Within r²SCAN+rVV10, La3PoI7 (P3m1) is found to have a La 5d PDOS per atom integrated over occupied states of 1.8, a La 4f PDOS per atom integrated over occupied states of 0.2, a centre of gravity of the occupied La 4f states with respect to the top of the valence band of -0.93 eV, a Po 6p PDOS per atom integrated over occupied states of 4.5, a centre of gravity of the occupied Po 6p states with respect to the top of the valence band of -0.34 eV and an I 5p PDOS per atom integrated over occupied states of 5.3.
CrCo5Ir6 (Immm) was studied in DFT (r2SCAN), where its Cr 3d PDOS per atom integrated over occupied states equals 5.0, its Cr 3d-band center vs. EF (occupied states) equals -2.45 eV, its Co 3d PDOS per atom integrated over occupied states equals 7.6, its Co 3d-band center vs. EF (occupied states) equals -2.79 eV, its Ir 5d PDOS per atom integrated over occupied states equals 8.0 and its Ir 5d-band center vs. EF (occupied states) equals -3.46 eV.
Sc6BiAs2Se3 (C2/m) was studied in DFT (r2SCAN), where its Sc 3d PDOS per atom integrated over occupied states equals 1.9, its Sc 3d-band center vs. EF (occupied states) equals -3.08 eV, its Bi 6s PDOS per atom integrated over occupied states equals 1.6, its Bi 6s-band center vs. EF (occupied states) equals -11.57 eV, its Bi 6p PDOS per atom integrated over occupied states equals 4.0 and its Bi 6p-band center vs. EF (occupied states) equals -2.89 eV.
Ni3Cr(PO4)4 (Pm) was studied in r²SCAN+U, where its O 2p PDOS per atom integrated over occupied states equals 5.0 and its O 2p-band center vs. EF (occupied states) equals -3.47 eV.
Within DFT (r2SCAN), MgIn2F4 (I4/mmm) is found to have an In 5s PDOS per atom integrated over occupied states of 1.8, a centre of gravity of the occupied In 5s states with respect to the top of the valence band of -1.63 eV, an In 5p PDOS per atom integrated over occupied states of 0.5, a centre of gravity of the occupied In 5p states with respect to the top of the valence band of -3.58 eV, a F 2p PDOS per atom integrated over occupied states of 5.7 and a centre of gravity of the occupied F 2p states with respect to the top of the valence band of -3.86 eV.
La2YMg9 (R-3m) was studied in DFT (r2SCAN), where its La 5d PDOS per atom integrated over occupied states equals 2.9, its La 5d-band center vs. EF (occupied states) equals -1.10 eV, its La 4f PDOS per atom integrated over occupied states equals 0.1, its La 4f-band center vs. EF (occupied states) equals -0.64 eV, its Y 4d PDOS per atom integrated over occupied states equals 2.4 and its Y 4d-band center vs. EF (occupied states) equals -1.06 eV.
Within r²SCAN+U, CeNp3O8 (Cmmm) is found to have a Ce 5d PDOS per atom integrated over occupied states of 1.3, a centre of gravity of the occupied Ce 5d states with respect to the top of the valence band of -4.11 eV, a Ce 4f PDOS per atom integrated over occupied states of 0.8, a centre of gravity of the occupied Ce 4f states with respect to the top of the valence band of -2.45 eV, a Np 6d PDOS per atom integrated over occupied states of 1.3 and a centre of gravity of the occupied Np 6d states with respect to the top of the valence band of -4.20 eV.
BaLaSe2 (P6_3/mmc) was studied in r²SCAN+rVV10, where its Ba 5p PDOS per atom integrated over occupied states equals 6.0, its Ba 5p-band center vs. EF (occupied states) equals -14.45 eV, its La 5d PDOS per atom integrated over occupied states equals 2.1, its La 4f PDOS per atom integrated over occupied states equals 0.2, its La 4f-band center vs. EF (occupied states) equals -2.86 eV and its Se 4p PDOS per atom integrated over occupied states equals 4.9.
La2MnN3 (Immm) was studied in DFT (r2SCAN), where its N 2p PDOS per atom integrated over occupied states equals 4.0 and its centre of gravity of the occupied N 2p states with respect to the top of the valence band equals -2.06 eV.
Y5Bi3S (P6_3/mcm) was studied in r²SCAN+rVV10, where its Y 4d PDOS per atom integrated over occupied states equals 2.2, its Y 4d-band center vs. EF (occupied states) equals -2.41 eV, its Bi 6s PDOS per atom integrated over occupied states equals 1.6, its Bi 6s-band center vs. EF (occupied states) equals -11.54 eV, its Bi 6p PDOS per atom integrated over occupied states equals 3.7 and its Bi 6p-band center vs. EF (occupied states) equals -3.13 eV.
HfCo2Cu (P4/mmm) was studied in DFT (r2SCAN), where its Hf 5d PDOS per atom integrated over occupied states equals 3.3, its Hf 5d-band center vs. EF (occupied states) equals -3.18 eV, its Co 3d PDOS per atom integrated over occupied states equals 7.9, its Co 3d-band center vs. EF (occupied states) equals -1.94 eV, its Cu 3d PDOS per atom integrated over occupied states equals 9.6 and its Cu 3d-band center vs. EF (occupied states) equals -3.79 eV.
Within DFT (r2SCAN), Cd2SiAs4 (Pnma) is found to have a Cd 4d PDOS per atom integrated over occupied states of 10, a centre of gravity of the occupied Cd 4d states with respect to the top of the valence band of -9.15 eV, a Si 3p PDOS per atom integrated over occupied states of 2.5, an As 4s PDOS per atom integrated over occupied states of 1.7, a centre of gravity of the occupied As 4s states with respect to the top of the valence band of -11.15 eV and an As 4p PDOS per atom integrated over occupied states of 3.8.